Relaxed structures from a DFT study of Zn on Si's site near the interface of amorphous SiO2 on amorphous InGaZnO4

They can include metastable forms and reference structures, such as a clean host or a free molecule. Learned potentials proposed many of the starting structures, and made any amorphous part.

A periodic cell (Ga40In40O300Si69Zn41), relaxed in HSE06:
490
Lattice="11 11 0 -11 11 0 0 0 26.3236" pbc="T T T"
O 4.336 7.537 0.016
O 7.699 10.119 0.135
Si 9.384 10.197 0.068
O -1.019 11.433 0.105
O -3.243 9.841 0.17
O 9.866 11.666 0.321
Zn -1.923 13.008 0.371
O 6.781 12.981 0.446
O 1.578 7.58 0.525
O 4.668 14.789 0.529
O 1.56 18.594 0.507
Zn -2.121 2.209 0.618
Zn 0.394 5.952 0.639
Zn 0.446 16.889 0.572
Ga 6.307 11.241 0.704
O 2.142 13.583 0.729
O 2.6 2.654 0.849
In -5.648 5.837 0.848
O 2.342 10.559 0.841
Ga -4.561 11.034 0.783
O -3.912 12.711 0.773
O -4.025 15.775 0.808
O -8.658 10.583 0.869
O -1.523 6.139 1.006
O -4.436 7.511 1.04
O -1.426 17.175 1.068
In 5.429 6.224 1.249
O 6.73 7.781 1.166
O -0.929 9.022 1.156
O -0.948 20.196 1.19
In -2.498 7.709 1.787
O -1.779 14.207 1.913
In -2.288 18.761 1.91
Ga 0.915 8.719 1.968
Zn 2.978 14.936 1.983
Ga 0.944 19.775 1.951
O -2.015 3.286 2.211
O 0.933 4.803 2.234
In -8.99 12.101 2.245
In 1.947 12.058 2.193
O 1.064 15.811 2.18
Zn 2.755 4.052 2.295
O 6.001 10.812 2.446
O -4.97 10.655 2.511
O 4.301 16.451 2.641
O 4.252 5.368 2.688
Zn 4.561 9.439 2.745
Zn -6.428 9.386 2.769
Zn -3.259 13.347 2.763
Ga -0.283 14.636 2.808
Ga -0.389 3.637 2.904
O -8.284 8.508 2.872
O 2.703 8.5 2.88
O 0.002 7.506 3.141
O -10.212 10.325 3.112
O 0.74 10.308 3.074
O -0.045 18.568 3.111
O 0.399 2.023 3.225
O -5.076 13.813 3.181
O 5.953 13.866 3.181
O 0.485 13.057 3.328
O -7.47 10.99 3.45
O 3.493 10.967 3.432
O 3.125 13.567 3.434
Zn 7.809 13.529 3.491
O -2.874 8.556 3.623
O -7.944 13.61 3.57
O 8.146 8.606 3.7
Zn 7.376 10.347 3.827
Ga -5.482 15.459 3.843
Ga 5.51 15.539 3.777
Zn 3.64 18.006 3.771
O -4.025 5.626 3.945
Zn 3.587 7.057 3.876
Zn -3.565 10.324 3.864
O -4.078 16.631 3.893
Zn 0.757 16.946 3.892
Zn 0.703 5.928 4.027
O -2.516 11.958 4.045
In 5.015 12.244 4.032
In -5.926 12.196 4.113
Ga -8.775 9.905 4.205
Ga 2.175 9.913 4.194
O 8.537 11.87 4.221
O -5.898 8.223 4.333
O 5.118 8.222 4.264
O -0.684 15.533 4.437
In -0.378 0.651 4.619
O -0.689 4.519 4.554
In -0.453 11.673 4.569
In -1.106 8.177 4.756
In -1.086 19.185 4.821
Zn -4.192 7.411 4.859
Zn 6.819 7.399 4.877
O 2.38 17.145 4.929
O 2.379 6.084 4.956
Ga 2.5 13.202 5.146
O -4.776 10.903 5.32
O 6.153 10.921 5.261
Ga -8.455 13.198 5.285
In -2.632 15.894 5.294
In -2.647 4.958 5.409
O -9.311 11.574 5.435
O 1.661 11.566 5.398
O 4.718 15.579 5.442
O -6.292 15.575 5.489
O -0.598 9.904 5.639
O 7.264 14.168 5.584
O -8.411 9.028 5.737
O 2.542 9.014 5.718
O -3.831 14.234 5.684
O -0.478 20.878 5.708
O -2.444 6.973 5.825
O -2.44 17.903 5.782
O 4.193 12.881 5.905
Zn -5.954 9.317 6.026
Zn 5.073 9.348 5.976
O -6.767 12.848 5.964
O 0.147 7.044 6.107
O 0.158 18.015 6.095
O -0.982 12.881 6.246
O 1.817 14.562 6.235
O -0.917 1.863 6.304
O 1.828 3.559 6.343
Ga 3.111 4.98 6.337
In -3.142 12.308 6.28
Zn -0.177 14.663 6.291
Ga 3.105 15.979 6.275
Zn -0.173 3.659 6.389
In 7.915 12.265 6.353
Ga 1.854 18.535 6.527
Ga 1.83 7.556 6.583
Ga 5.605 14.535 6.733
Ga -5.386 14.566 6.811
O -4.768 7.979 6.995
O 6.221 7.977 6.958
O -1.595 15.779 7.248
O -1.589 4.816 7.302
In -9.021 10.488 7.289
In 1.97 10.506 7.262
O 2.954 17.377 7.44
O 2.943 6.399 7.471
Ga -1.028 6.657 7.518
Zn -1.017 9.898 7.537
O 4.218 10.159 7.544
O 8.153 10.536 7.464
O -2.877 10.596 7.47
Ga -1.024 17.598 7.489
O -6.776 10.154 7.594
Ga 4.472 11.981 7.639
O -4.909 12.854 7.647
O 6.095 12.852 7.588
Zn -0.977 20.842 7.588
O -4.435 4.918 7.662
Ga -6.518 11.972 7.723
O -4.473 15.958 7.762
Ga -3.491 8.916 7.91
Ga 7.514 8.869 7.898
O -7.047 14.909 7.932
O 3.953 14.892 7.88
O -1.795 8.184 8.235
O 1.562 8.644 8.216
O -8.29 12.265 8.213
O 2.715 12.262 8.185
O -1.8 19.125 8.205
O 1.552 19.621 8.193
Zn -0.692 12.675 8.299
Zn -0.674 1.655 8.357
Zn -5.286 6.645 8.404
Zn 5.695 6.656 8.427
O 0.27 11.006 8.414
O 8.454 13.243 8.434
O -2.54 13.264 8.441
Ga 2.354 14.023 8.44
Ga 2.354 3.027 8.485
O -10.717 10.985 8.468
Ga -3.07 4.04 8.609
Ga -3.061 15.054 8.6
O 0.526 14.255 8.721
O 0.517 3.261 8.763
O 0.332 6.185 8.79
O 0.338 17.156 8.763
In 2.278 6.972 9.434
Ga -4.187 12.501 9.393
Ga 6.776 12.496 9.381
In 2.273 17.963 9.394
O -6.662 7.636 9.492
O 4.338 7.642 9.504
O -4.159 9.137 9.625
O 6.833 9.118 9.605
Ga -0.238 15.679 9.649
Ga -0.243 4.699 9.667
In 4.731 9.621 9.704
O -5.991 11.709 9.711
O 5.005 11.712 9.654
In -6.259 9.612 9.758
Zn -6.184 15.089 9.849
Zn 4.792 15.078 9.805
O -2.073 4.882 9.934
O 6.588 14.312 9.917
O -2.066 15.911 9.915
Zn 0.887 9.635 9.98
O -4.391 14.313 9.952
Zn 0.891 20.636 10.002
O 3.091 14.011 10.229
O -7.903 14.02 10.27
O -4.692 6.152 10.425
O 3.487 16.549 10.549
O -4.705 17.157 10.471
O 3.483 5.565 10.591
O 2.836 10.115 10.72
O -8.166 10.119 10.76
O -3.343 11.735 10.826
O 7.641 11.725 10.801
In -2.665 9.726 10.917
In 8.319 9.71 10.915
O 10.285 10.34 10.88
O -0.702 10.354 10.855
In -7.859 12.119 11.018
In 3.125 12.112 10.975
O 1.377 7.991 11.113
O 1.378 18.984 11.086
Ga -3.07 5.828 11.231
Ga -3.067 16.831 11.233
O 0.521 4.967 11.33
Ga -6.222 6.723 11.298
Ga 4.777 6.728 11.345
O 0.523 15.967 11.307
O -1.235 13.503 11.447
O -1.233 2.482 11.455
Zn 2.356 4.282 11.543
Zn 2.35 15.273 11.499
O -2 7.237 11.696
O -2.011 18.26 11.684
In -3.261 13.646 11.822
In 7.742 13.625 11.809
Ga -0.413 0.878 11.888
Ga -0.42 11.895 11.862
O 1.281 1.575 12.015
O -6.24 8.487 12.029
O 1.278 12.582 11.982
O 4.739 8.488 12.059
O 5.726 13.47 12.332
In 0.126 17.9 12.344
In 0.137 6.889 12.375
O -5.276 13.495 12.366
Zn -0.438 3.823 12.627
O -3.394 4.6 12.565
Zn -0.424 14.829 12.616
O -3.386 15.619 12.585
In -8.301 8.903 12.717
In 2.694 8.907 12.726
O -3.407 9.491 12.833
O 7.575 9.48 12.83
O 3.611 12.101 13.034
O 4.575 16.689 13.037
O 4.576 5.696 13.084
O -7.386 12.129 13.081
O 2.203 6.846 13.395
O -1.065 11.033 13.43
O 2.464 15.147 13.425
O 2.205 17.841 13.361
O 2.465 4.159 13.472
Zn -2.471 7.894 13.53
Ga -5.228 9.18 13.502
Ga 5.752 9.178 13.528
O 9.934 11.022 13.453
Si -5.873 12.526 13.549
Si 5.116 12.511 13.517
Zn -2.483 18.893 13.533
O -0.715 5.473 13.691
O -0.58 8.379 13.715
O 1.383 10.134 13.744
O -5.061 11.121 13.666
O 5.927 11.11 13.665
O -0.731 16.484 13.652
O -0.587 19.367 13.717
O -9.62 10.109 13.755
Zn -3.084 11.19 13.847
Zn 7.908 11.17 13.836
Si 3.13 5.61 13.908
In -5.028 15.205 13.895
In 5.955 15.194 13.86
Si 3.127 16.597 13.856
In 1.917 2.053 14.019
In 1.925 13.035 13.985
O -2.752 13.096 14.026
O 8.232 13.073 14.016
O -0.116 13.677 14.144
O -0.136 2.669 14.155
Si -0.144 9.871 14.153
Si -0.146 20.853 14.166
O -4.331 7.717 14.347
O 6.659 7.745 14.394
O -6.9 9.205 14.475
O 4.084 9.18 14.516
O 5.101 13.521 14.747
O -5.861 13.521 14.79
Si -1.527 2.528 14.981
Si -1.503 13.547 14.981
Si -1.227 5.424 15.222
Si -1.214 16.456 15.191
O -2.331 6.62 15.409
O 3.436 16.591 15.439
O -2.331 17.635 15.39
O -1.911 4.001 15.543
O -4.624 5.267 15.483
O 3.438 5.624 15.492
O -4.621 16.287 15.518
Si -3.982 6.695 15.573
O -1.863 15.025 15.55
Si -3.976 17.714 15.607
O -0.582 10.026 15.721
O -0.591 21.009 15.735
Si -6.928 9.649 16.047
O 2.124 12.943 15.954
O -8.915 12.973 15.993
Si 4.072 9.642 16.081
O 0.052 16.736 16.134
O -1.263 1.535 16.224
O 0.023 5.631 16.206
O -1.241 12.548 16.218
O -5.584 10.513 16.281
O 5.398 10.547 16.264
O -3.068 10.775 16.388
O 7.917 10.756 16.405
O -8.22 10.493 16.48
O 2.763 10.457 16.52
Si -1.463 11.009 16.645
Si 9.523 10.996 16.651
Si 3.628 5.078 17.01
O -4.365 7.371 16.978
O 6.688 7.379 17.033
O -6.809 8.379 17.015
O -6.581 14.695 17.038
O 4.405 14.677 17.019
Si 3.595 16.045 16.956
O 4.253 8.41 17.093
Si 2.484 11.947 17.133
Si -8.521 11.955 17.144
Si -4.448 11.127 17.221
Si 6.533 11.15 17.209
O -4.686 12.713 17.41
O 6.323 12.743 17.372
O 2.135 4.902 17.631
O 2.099 15.864 17.562
Si 0.621 16.512 17.614
Si 0.615 5.437 17.681
Si -5.763 7.431 17.792
Si 5.3 7.457 17.864
Si -6.026 13.488 17.929
Si 4.971 13.481 17.912
O 4.443 17.044 17.904
O 4.501 6.066 17.957
O -7.212 12.392 18.01
O 3.801 12.371 17.995
O -1.087 10.768 18.185
O 9.89 10.762 18.193
O -9.712 11.816 18.229
O 1.284 11.874 18.21
O 0.6 6.909 18.348
O 0.704 17.99 18.276
O -0.392 15.578 18.464
O -0.319 4.457 18.571
O -4.401 10.417 18.669
O 6.524 10.486 18.68
Si -0.067 11.701 19.044
Si -0.052 0.622 19.076
O -5.285 7.979 19.233
O 5.785 8.04 19.305
O -0.875 13.084 19.252
O -0.804 2.01 19.407
O -5.631 14.097 19.378
O 5.362 14.067 19.375
O 2.643 8.043 19.601
O 2.728 19.18 19.567
Si -0.648 14.6 19.721
Si 1.356 18.333 19.698
Si 1.195 7.336 19.767
Si -4.995 9.464 19.823
Si -0.533 3.519 19.866
Si 5.92 9.571 19.856
O -6.461 9.947 20.342
O 4.395 9.933 20.275
O 1.715 16.944 20.417
O 3.205 4.103 20.485
O 0.211 8.404 20.464
O -10.729 10.867 20.452
O 0.276 11.034 20.468
O 3.143 14.685 20.628
O -1.884 15.128 20.63
O 0.349 19.229 20.592
O 1.362 6.041 20.713
O 0.642 14.565 20.672
Si -6.218 14.847 20.664
Si 4.745 14.767 20.673
O 0.778 3.504 20.799
O -1.759 4.048 20.808
Si 3.386 8.802 20.827
Si -7.54 8.867 20.846
O 5.108 16.342 20.794
O -5.601 16.338 20.872
O -4.035 9.387 21.105
Si 1.848 15.502 21.098
Si 1.87 4.597 21.21
O 6.792 9.771 21.188
Si 0.661 9.717 21.304
Si 0.719 20.62 21.352
O 4.12 7.649 21.709
O -6.88 7.685 21.747
O -8.694 9.634 21.676
O 2.239 9.588 21.652
Si -6.002 6.368 22.033
Si 5.13 6.426 22.033
O -5.967 13.943 21.969
O 5.249 14.019 21.998
O -4.739 11.625 22.094
Si -2.199 14.934 22.207
Si -2.015 3.902 22.395
O -4.484 6.777 22.358
O 6.567 7.04 22.374
O -3.401 13.904 22.39
Si -4.127 10.2 22.527
O -2.045 7.914 22.735
O -0.095 9.729 22.71
Si 6.878 10.328 22.716
Si -4.789 13.113 22.718
O 7.777 13.892 22.694
O 1.86 15.787 22.685
O 2.086 4.711 22.81
O -0.039 20.682 22.756
O 6.205 11.786 22.88
O -2.549 16.342 22.949
O -2.593 10.466 23.022
O 8.469 10.524 22.992
Si 6.282 13.377 23.031
O -0.843 14.473 22.969
O -1.999 18.937 22.958
O -0.644 3.468 23.13
O -2.41 5.332 23.109
Si -3.122 6.807 23.172
Si -3.118 17.821 23.247
O 4.533 5.62 23.327
Si -1.503 9.331 23.339
O 4.327 16.58 23.308
Si -1.462 20.4 23.417
O -4.887 9.364 23.669
O 6.222 9.324 23.768
Si 2.859 16.156 23.881
Si 3.121 5.147 23.963
O -5.06 12.934 24.261
O 5.84 13.843 24.522
Si -0.514 14.581 24.545
Si -0.267 3.605 24.703
O 2.305 17.479 24.662
O 2.559 6.443 24.772
O -3.427 6.957 24.765
O 2.894 14.823 24.815
O 3.286 3.833 24.935
O -1.271 9.18 24.924
O 0.647 13.505 24.882
O -3.465 17.828 24.853
O -1.248 20.447 25.007
O 0.956 2.614 25.062
O -8.143 9.212 25.088
O 2.848 9.203 25.06
O 2.918 12.047 25.059
O -0.033 5.137 25.204
O -7.888 12.049 25.165
O -0.215 16.046 25.194
O -1.992 14.296 25.257
O -1.699 3.306 25.437
Si 2.18 13.478 25.432
Si 2.499 2.526 25.549
In -4.839 8.49 25.494
In -2.284 5.349 25.629
In 6.253 8.566 25.6
Si 2.804 7.716 25.747
Si 2.735 18.685 25.668
Si 3.227 10.618 25.824
Zn -4.854 13.802 25.806
Si -7.704 10.584 25.893
In -2.388 16.29 25.858
O -6.72 7.318 26.099
O 4.861 10.488 26.146
Si 5.987 14.256 26.077
O -4.122 4.619 26.252
Si -1.564 9.969 26.304
O -6.085 10.328 26.253
O -5.225 15.588 26.25

A periodic cell (Ga40In40O300Si69Zn41, charge -1, net moment 1 μB), relaxed in HSE06:
490
Lattice="11 11 0 -11 11 0 0 0 26.3236" pbc="T T T"
Si -1.315 10.021 0.09
O -6.602 10.123 0.15
Si 9.367 10.239 0.11
O 7.715 10.177 0.166
O -0.8 11.496 0.281
O 6.672 12.945 0.393
Zn -1.844 13.037 0.364
O -2.939 9.859 0.548
O 4.59 14.804 0.521
Zn 0.404 16.801 0.54
O 1.578 18.43 0.517
Zn 0.358 5.903 0.607
O 1.678 7.41 0.558
O -9.238 10.287 0.65
O 9.893 11.715 0.561
Zn 8.699 13.282 0.606
O -4.151 15.578 0.604
O 1.931 2.353 0.679
Ga 6.238 11.192 0.703
O 2.121 13.483 0.66
O -6.706 14.858 0.711
In -5.67 5.866 0.845
O 2.223 10.415 0.831
O -3.768 12.766 0.813
O -1.461 17.222 0.942
O -1.548 6.174 0.972
O -4.502 7.576 1.03
In 5.397 5.936 1.087
O 6.595 7.699 1.132
O -0.634 8.942 1.095
O -0.962 20.193 1.146
In 0.779 0.851 1.606
In -2.495 7.845 1.608
Ga -3.489 11.251 1.74
O -1.727 14.458 1.733
In -2.389 18.78 1.73
Ga 1.074 8.684 1.948
Zn 2.97 14.892 1.932
Ga 1.037 19.722 1.903
Zn 2.687 3.709 1.983
Zn -6.667 9.939 2.123
O 1.098 15.771 2.143
O -2.041 3.266 2.221
O 0.917 4.723 2.151
In 1.889 12.006 2.15
Zn -3.564 14.536 2.264
O 6.019 10.814 2.461
O 4.313 16.495 2.64
O 4.238 5.614 2.723
O -4.907 10.579 2.668
O -8.175 8.705 2.767
Zn 4.621 9.419 2.762
Ga -0.281 14.638 2.773
Ga -0.423 3.665 2.924
O 2.796 8.529 2.883
O -10.287 10.315 3.102
O 0.769 10.27 3.111
O -5.125 13.842 3.134
O 0.053 18.558 3.064
O 0.386 2.048 3.245
O 0.19 7.471 3.167
O -2.346 11.437 3.185
O 0.414 13.026 3.247
O 5.925 13.849 3.175
O 3.504 10.979 3.387
O -7.439 11.289 3.376
O 3.063 13.548 3.403
O 8.162 8.63 3.534
O -2.832 8.352 3.551
Zn 7.78 13.549 3.55
O -4.137 16.332 3.672
Zn 3.704 18.186 3.704
O 3.231 3.315 3.772
Zn 7.421 10.362 3.822
Ga -5.943 15.336 3.826
Ga 5.485 15.536 3.763
Zn 0.806 16.927 3.824
O -3.979 5.501 3.934
Zn 0.907 5.84 3.883
Zn 3.632 7.066 3.883
In 5.002 12.237 4.045
Ga -8.678 10.144 4.087
In -5.644 12.094 4.093
Ga 2.221 9.931 4.204
Zn -3.411 10.074 4.169
O 8.57 11.886 4.222
O 5.183 8.248 4.308
In -0.573 11.569 4.359
O -0.699 15.533 4.383
Zn 6.821 7.239 4.453
O -0.625 4.537 4.572
O -5.843 8.097 4.566
In -0.355 0.67 4.7
In -1.06 8.051 4.689
In -1.105 19.149 4.715
Zn -4.143 7.299 4.772
O 2.414 17.226 4.855
O 2.383 6.173 5.06
Ga -8.325 13.242 5.125
Ga 2.438 13.17 5.117
In -2.71 15.848 5.221
O 6.212 10.947 5.276
In -2.604 4.915 5.433
O -4.405 11.077 5.428
O 1.583 11.536 5.38
O -9.271 11.662 5.382
O 4.699 15.527 5.434
O -1.208 9.93 5.49
O -2.567 17.876 5.52
O -8.462 9.112 5.622
O 7.277 14.139 5.601
O -6.2 15.749 5.602
O 2.504 9.024 5.734
O -0.533 20.844 5.667
O -2.446 6.925 5.837
O -3.814 14.193 5.771
O -6.669 12.814 5.881
O 4.122 12.819 5.889
Zn 5.222 9.309 6.023
O -1.07 12.828 6.065
O 0.127 18.01 6.05
O 0.124 7.188 6.207
Zn -6.147 8.952 6.207
Zn -0.231 14.623 6.164
O 1.78 14.581 6.165
Ga 3.079 16.002 6.208
O -0.92 1.883 6.337
O 1.901 3.513 6.381
Zn -0.1 3.658 6.416
Ga 3.139 4.976 6.37
In 7.897 12.226 6.366
Ga 1.843 18.569 6.4
In -3.119 12.336 6.532
Ga 1.866 7.522 6.584
Ga -5.351 14.6 6.837
Ga 5.609 14.556 6.753
O 6.207 7.983 7.109
O -4.744 7.949 7.202
In -9.017 10.502 7.233
O -1.59 15.786 7.191
O -1.559 4.801 7.334
In 2.004 10.495 7.257
Zn -1.107 9.896 7.436
O 2.949 17.425 7.356
O 2.928 6.365 7.54
O 4.25 10.157 7.533
O 8.181 10.521 7.514
Ga -0.939 17.54 7.5
Ga -1.051 6.677 7.551
O -6.757 10.123 7.593
Ga -6.487 11.944 7.629
Ga 4.465 11.98 7.621
O 6.07 12.87 7.593
Zn -0.95 20.783 7.554
O -4.42 4.891 7.694
O -4.926 12.875 7.752
O -4.454 15.956 7.84
O -2.93 10.671 7.858
O -7.004 14.877 7.946
O 3.93 14.909 7.876
Ga 7.546 8.846 7.951
Ga -3.514 8.939 8.073
O -1.774 19.056 8.138
O 1.551 19.618 8.119
O -8.237 12.23 8.188
O 2.715 12.251 8.211
O -1.803 8.203 8.28
O 1.635 8.657 8.268
O 0.229 10.972 8.269
Zn -0.645 12.664 8.268
Zn -0.68 1.633 8.365
Ga 2.371 2.995 8.428
O -10.706 10.966 8.431
Zn -5.214 6.611 8.519
Zn 5.713 6.655 8.478
O 8.442 13.212 8.457
O -2.469 13.293 8.468
Ga 2.374 14.019 8.462
Ga -3.048 4.017 8.622
Ga -3.035 15.062 8.619
O 0.545 14.215 8.74
O 0.526 3.24 8.759
O 0.314 6.197 8.825
O 0.39 17.093 8.764
In 2.289 17.97 9.335
Ga 6.774 12.491 9.401
In 2.282 6.958 9.468
O -6.679 7.636 9.535
Ga -4.21 12.451 9.475
O 4.339 7.642 9.571
Ga -0.233 4.684 9.664
O 6.872 9.128 9.661
In 4.75 9.616 9.682
O 5.02 11.704 9.665
Ga -0.211 15.634 9.68
O -4.172 9.065 9.803
In -6.252 9.599 9.824
O -5.98 11.664 9.779
Zn -6.165 15.069 9.838
Zn 4.798 15.079 9.815
Zn 0.897 9.605 9.938
O 6.591 14.306 9.939
O -2.034 15.929 9.924
O -2.071 4.864 9.961
O -4.353 14.292 9.989
Zn 0.911 20.645 9.981
O -7.908 14.005 10.244
O 3.114 14.006 10.25
O -4.705 6.13 10.471
O 3.49 16.543 10.549
O -4.686 17.169 10.5
O 3.512 5.545 10.612
O 2.856 10.118 10.743
O -8.184 10.12 10.785
O -0.654 10.4 10.805
O 7.638 11.746 10.848
In -2.609 9.744 10.938
O 10.306 10.365 10.867
O -3.308 11.754 10.913
In 8.338 9.743 10.953
In -7.84 12.12 11.012
In 3.161 12.108 10.997
O 1.378 7.999 11.128
O 1.381 18.978 11.056
Ga -3.061 5.832 11.249
Ga -3.047 16.855 11.243
O 0.537 4.958 11.33
Ga -6.245 6.726 11.326
O 0.55 15.964 11.326
Ga 4.787 6.736 11.364
O -1.201 13.541 11.445
O -1.228 2.493 11.467
Zn 2.371 4.26 11.531
Zn 2.379 15.275 11.526
O -1.993 7.24 11.708
O -1.994 18.286 11.687
Ga -0.386 11.926 11.835
In -3.231 13.7 11.829
In 7.744 13.655 11.82
Ga -0.396 0.894 11.885
O 1.295 1.59 12.019
O 1.308 12.61 11.994
O -6.257 8.49 12.077
O 4.748 8.486 12.111
In 0.133 17.91 12.325
In 0.142 6.886 12.369
O -5.25 13.519 12.393
O 5.733 13.496 12.372
Zn -0.415 3.823 12.631
O -3.393 4.621 12.598
Zn -0.392 14.84 12.644
O -3.372 15.657 12.609
In -8.308 8.917 12.732
In 2.699 8.922 12.727
O -3.399 9.489 12.847
O 7.585 9.495 12.862
O 4.586 5.708 13.108
O -7.37 12.145 13.08
O 3.627 12.12 13.067
O 4.575 16.706 13.064
O 2.204 6.857 13.393
O -1.048 11.045 13.38
O 9.943 11.033 13.443
O 2.206 17.862 13.378
O 2.471 4.17 13.472
Zn -2.47 7.898 13.545
Ga -5.23 9.198 13.537
O 2.469 15.173 13.462
Zn -2.473 18.901 13.546
Ga 5.758 9.191 13.56
Si -5.861 12.544 13.561
Si 5.129 12.533 13.555
O -0.755 16.503 13.635
O -0.725 5.476 13.68
O -0.575 8.39 13.695
O -5.056 11.133 13.677
O 5.939 11.13 13.699
Zn -3.076 11.225 13.731
O -0.575 19.374 13.711
O -9.617 10.122 13.781
O 1.388 10.144 13.767
Zn 7.917 11.203 13.815
Si 3.13 5.624 13.907
In -5.024 15.223 13.911
In 5.964 15.219 13.897
Si 3.131 16.625 13.89
In 1.936 2.066 14.014
In 1.939 13.05 14.001
O -2.737 13.106 14.023
O 8.245 13.098 14.037
Si -0.15 9.884 14.134
O -0.121 2.677 14.17
O -0.104 13.679 14.168
Si -0.149 20.863 14.168
O -4.333 7.754 14.4
O 6.682 7.761 14.426
O -6.894 9.228 14.533
O 4.093 9.211 14.551
O -5.857 13.534 14.807
O 5.117 13.542 14.787
Si -1.51 2.542 14.998
Si -1.498 13.548 14.992
Si -1.219 5.445 15.214
Si -1.21 16.458 15.181
O -2.328 6.636 15.409
O -2.314 17.641 15.432
O -4.624 5.302 15.524
O 3.421 5.663 15.496
O -1.862 15.03 15.549
O -4.61 16.301 15.539
O 3.46 16.646 15.473
O -1.876 4.018 15.572
Si -3.974 6.728 15.616
Si -3.962 17.726 15.637
O -0.646 10.03 15.685
O -0.625 21.005 15.728
O -8.885 12.993 15.984
O 2.16 13.001 15.968
Si -6.915 9.691 16.099
Si 4.074 9.683 16.11
O 0.099 16.706 16.075
O -1.259 1.532 16.231
O 0.044 5.711 16.167
O -1.257 12.542 16.227
O -5.594 10.591 16.322
O 5.396 10.592 16.304
O -8.224 10.511 16.539
O 2.769 10.508 16.548
O -3.088 10.777 16.523
O 7.91 10.764 16.485
Si -1.48 11.003 16.661
Si 9.518 10.995 16.667
Si 3.605 5.121 17.012
O -4.314 7.401 17.04
O -6.613 14.734 17.025
Si 3.636 16.122 16.999
O 6.682 7.394 17.061
O -6.749 8.447 17.101
O 4.25 8.454 17.129
O 4.428 14.74 17.063
Si -8.512 11.996 17.158
Si 2.506 12.005 17.15
Si -4.473 11.189 17.294
Si 6.525 11.182 17.264
O -4.682 12.785 17.433
O 6.34 12.781 17.413
O 2.112 4.959 17.636
O 2.136 15.97 17.603
Si 0.619 16.515 17.577
Si 0.596 5.503 17.655
Si -5.701 7.496 17.871
Si 5.291 7.484 17.886
Si -6.036 13.549 17.93
Si 4.993 13.533 17.943
O 4.484 6.098 17.965
O -7.207 12.437 18.027
O 3.819 12.426 18.021
O 4.5 17.105 17.957
O -1.015 10.734 18.172
O 9.935 10.752 18.196
O -9.72 11.917 18.23
O 1.301 11.957 18.219
O 0.572 17.991 18.243
O 0.568 6.962 18.353
O -0.367 15.516 18.378
O -0.378 4.514 18.487
O 6.469 10.528 18.741
O -4.512 10.534 18.774
Si -0.05 11.714 19.032
Si -0.069 0.703 19.054
O -0.922 13.058 19.233
O -0.911 2.06 19.297
O -5.227 8.061 19.319
O 5.763 8.06 19.333
O 5.389 14.109 19.411
O -5.654 14.186 19.368
O 2.597 19.096 19.573
O 2.604 8.04 19.664
Si -0.63 14.576 19.663
Si 1.151 18.375 19.683
Si -0.644 3.568 19.765
Si 1.141 7.356 19.792
Si -5.102 9.574 19.925
Si 5.868 9.586 19.9
O -6.634 9.922 20.338
O 4.34 9.925 20.33
O 3.124 4.114 20.422
O 3.161 15.077 20.384
O 0.16 19.398 20.443
O 0.164 8.424 20.502
O -10.723 11.032 20.47
O 0.312 11.058 20.452
O 1.32 17.027 20.543
O 0.703 14.492 20.563
Si -6.292 14.904 20.646
O -1.836 15.172 20.562
O 0.662 3.509 20.703
O -1.894 4.122 20.656
O 1.276 6.038 20.712
Si 4.727 14.866 20.655
Si -7.67 8.801 20.841
O 5.296 5.403 20.888
Si 3.334 8.8 20.898
O 5.333 16.351 20.903
Si 1.779 15.568 21.028
Si 1.772 4.568 21.142
O 6.727 9.772 21.244
O -4.249 9.683 21.283
Si 0.62 9.749 21.323
Si 0.611 20.703 21.299
O -6.995 7.614 21.722
O -8.821 9.566 21.674
O 2.185 9.589 21.715
O 4.047 7.66 21.81
O -6.052 14.009 21.947
O 4.926 13.989 21.998
Si -6.006 6.395 22.091
Si 5.023 6.405 22.121
Si -2.188 15.01 22.136
Si -2.231 4.018 22.232
O -3.447 14.042 22.294
O -4.598 7.024 22.51
O 6.446 7.01 22.536
O 7.5 14.064 22.486
O -4.888 11.846 22.644
O 1.895 15.653 22.626
O 1.952 4.586 22.745
O -0.18 9.845 22.695
Si 6.786 10.392 22.75
O -0.165 20.752 22.686
O -2.129 8.057 22.803
Si -4.23 10.397 22.762
O -2.48 16.453 22.832
O -2.538 5.454 22.944
O 6.088 11.846 22.85
Si -4.852 13.444 22.892
O -0.839 14.505 22.882
O -0.907 3.492 22.987
O 8.369 10.646 23.017
Si 6.087 13.443 22.969
O -2.657 10.61 23.127
O -2.137 19.059 23.069
Si -3.185 6.926 23.243
O 4.374 5.519 23.341
O 4.318 16.53 23.309
Si -3.157 17.831 23.297
Si -1.562 9.466 23.389
Si 9.447 9.528 23.424
O 6.159 9.418 23.846
Si 2.873 15.998 23.844
Si 2.954 4.992 23.931
O -4.92 9.498 23.902
O -5.099 13.867 24.378
Si -0.492 3.509 24.548
O 5.761 13.902 24.492
Si -0.501 14.514 24.464
O 0.677 2.407 24.728
O 2.373 6.292 24.718
O 2.938 14.633 24.722
O 2.254 17.255 24.669
O -3.398 6.974 24.844
O 0.657 13.411 24.752
O 2.992 3.645 24.894
O -8.365 8.995 24.924
O -3.479 17.745 24.897
O -1.237 9.342 24.954
O -1.203 20.721 24.982
O 2.834 9.045 25.064
O -8.206 11.824 25.075
O 2.879 11.879 25.052
O -1.962 14.174 25.142
O -0.172 4.981 25.174
O -0.211 15.944 25.18
O -1.907 3.206 25.32
Si 2.156 2.312 25.387
Si 2.16 13.34 25.367
In -2.344 5.335 25.633
In 6.137 8.435 25.568
Si 2.667 18.505 25.609
Si 2.79 7.526 25.688
In -5.058 8.71 25.718
Si -8.087 10.352 25.808
Si 3.158 10.462 25.843
In -2.431 16.104 25.884
O -6.768 7.248 26.02
O 4.36 7.25 26.1
Si 5.896 14.26 26.061
O 4.783 10.345 26.238
Zn -5.065 13.878 26.197
O -4.17 4.588 26.297
